Simulation summary

Formula & Space group & Theory & Computed band gap [eV] \\
\hline
YBeB4 & Pbam, No. 55 & r²SCAN & 0.00 \\